SiGe (F-43m) with V on 1.56% of the Si sites (3.7×10²⁰ cm⁻³) (ordered alloy, periodic array of neutral dopants, at the undoped r2SCAN lattice, no spin-orbit coupling) was studied in r2SCAN (remark: not checked against measurements), where its percentage contribution of vanadium to the conduction band minimum (CBM) equals 4.9 % and its CBM exchange splitting ΔEex (minority − majority) equals 0.003 eV.
Within HSE06 on r2SCAN geometries, InGaZnO4 (space group R3m) doped with 1.4×10²¹ cm⁻³ V on 11.1% of the In sites (Ga and Zn ordered into separate layers, periodic C1h impurity centers in the neutral charge state, lattice vectors from r2SCAN before doping, SOC off) (remark: not checked against measurements; another form is close in energy, and other methods may prefer it; the relaxation didn't fully converge) is found to have a percentage contribution of vanadium to the conduction band minimum (CBM) of 0.9 % and a CBM exchange splitting ΔEex (minority − majority) of 0.006 eV.